1. Cl/Si(100)-(2×1) with Cl-Si-Si-Cl dimers, etch step (*Si)2CCl2 + HCl(g) → (*Si)CHCl2 + *SiCl (HCl breaking the C-Si back bond; once the site has reacted with 1 Cl2; C in place of the reacting Si atom), 1.18 nm² slab model: HSE06-D3(BJ)//r²SCAN+rVV10 (remark: not checked against measurements; includes the strain of a crowded layer) energy of adsorption before reaction (negative = favourable) -0.17 eV, product energy relative to the separated reactants -0.68 eV
2. a-SiO2 with 4.1 F atoms/nm², etch step (*O)SiF3 + HCl(g) → *OH + SiClF3(g) (HCl breaking the last Si-O back bond; once the site has reacted with 1 HF), at the silicon atom originally bound to fluorine at 1.56, 1.57 and 1.57 Å and to oxygen at 1.61 Å, with the 1.61 Å bond being cleaved, 1.45 nm² slab model: HSE06-D3(BJ)//r²SCAN+rVV10 (remark: not checked against measurements; one patch of a glass that a learned potential made; one site of one small amorphous model; the surface is metastable, as it has a lower form) energy of adsorption before reaction (negative = favourable) -0.18 eV, reaction energy from separated reactants to separated products 0.25 eV, ΔE_rxn from isolated reactants to adsorbed products (before desorption) -0.11 eV, desorption energy of the gas-phase product 0.35 eV